{"formula": "bare Cu(111) versus amorphous SiO2 with 4.1 OH per nm²", "case": "initial uptake of (cyclopentadienyl)trimethoxohafnium after the inhibitor (dimethylamino)trimethylsilane (100 Pa; a layer with a one-molecule gap in each cell wherever it stays), precursor at 10 Pa", "xc": "transition-state theory on rev-vdW-DF2//r2SCAN+rVV10 (no better than guessing on published processes)", "remark": "this method missed its lab check on sticking probabilities; first steps on ideal surfaces, not a film's selectivity; one patch of a glass that a learned potential made; the limits are for a further step that takes 1 s or no time; the slab has a lower form; this approach missed its lab check on selectivity; uptake on SiO2 is rough", "lower bound on the base-10 logarithm of the uptake rate on Cu(111) relative to SiO2 at 150 °C": -3.5, "lower bound on the base-10 logarithm of the uptake rate on Cu(111) relative to SiO2 at 250 °C": -4.7, "upper limit of log10 of the uptake rate on Cu(111) over that on SiO2 at 150 °C": -2.3, "upper limit of log10 of the uptake rate on Cu(111) over that on SiO2 at 250 °C": -1.7}